DFT results

Q: What does r2SCAN+U give for the (100) surface of CuVO3 (P-1) (on: cation)?
A: The adsorption energy of CO on a metal or metalloid ion is -0.94 eV, the adsorption energy of H2O on a metal or metalloid ion is -0.21 eV and the adsorption energy of CO on a metal or metalloid ion less that of H2O is -0.73 eV.

Q: What does r2SCAN+U give for the (10-1) surface of titanium(III) oxide (Ti<sub>2</sub>O<sub>3</sub>) (C2/c) (on: cation)?
A: The adsorption energy of CO on a metal or metalloid ion is -0.81 eV, the adsorption energy of H2O on a metal or metalloid ion is -1.09 eV and the adsorption energy of CO on a metal or metalloid ion less that of H2O is 0.28 eV.